Computed values

We ran r2SCAN+rVV10 on orthorhombic Pb(OH)2 (lead dihydroxide) (space group Pmn2_1, #31) and found that its E_f is -1.10 eV atom⁻¹. In experiments on Pb(OH)2 (phase not stated), the formation enthalpy is -515.9 kJ/mol, or -1.069 eV/atom (298 K).
When monoclinic CrSO4 (space group C2/c, #15) is calculated with r2SCAN+U, the E_f is -1.72 eV atom⁻¹.
We ran r2SCAN on TlReO4 (space group I41/amd) and found that its E_f is -1.63 eV atom⁻¹.
We ran PBEsol on CsHfTaO5 (space group C2/m) and found that its E_f is -2.98 eV atom⁻¹.
We ran r2SCAN+D4 on GaSe3S3Cl3 (space group C2/m) and found that its E_f is -0.52 eV atom⁻¹.
We ran PBE on AlCrO3 (space group R3c) and found that its E_f is -2.44 eV atom⁻¹.
We ran r2SCAN+rVV10 on orthorhombic Ba2InS3Cl (space group Amm2, #38) and found that its E_f is -1.99 eV atom⁻¹.
We ran r2SCAN on triclinic Ag2MgO4 (space group P-1, #2) and found that its E_f is -0.78 eV atom⁻¹.
When hexagonal Tl3PO4 (thallium(I) orthophosphate) (space group P6_3, #173) is calculated with PBE, the E_f is -1.53 eV atom⁻¹.
We ran r2SCAN on SrLa3Co3C3 (space group Pmmm) and found that its E_f is -0.13 eV atom⁻¹.
When monoclinic KNa4F5 (space group C2/m, #12) is calculated with r2SCAN+U, the E_f is -2.92 eV atom⁻¹.
We ran r2SCAN+D4 on trigonal YBiCl6 (space group P-3, #147) and found that its E_f is -1.93 eV atom⁻¹.
When hexagonal Ho3NiPt2Ge3 (space group P-62m, #189) is calculated with PBE, the E_f is -0.97 eV atom⁻¹.
We ran PBE+D3 on monoclinic (H3O)Cl5 (space group Cm, #8) and found that its E_f is -0.58 eV atom⁻¹.
When cubic PbS (lead sulphide) (space group P2_13, #198) is calculated with r2SCAN+rVV10, the E_f is -0.42 eV atom⁻¹. As measured, PbS (galena, Fm-3m) has a formation enthalpy of -98.3 kJ/mol, or -0.509 eV/atom (298.15 K).
We ran HSE06 on LaPTe (space group Cmmm) and found that its E_f is -1.43 eV atom⁻¹.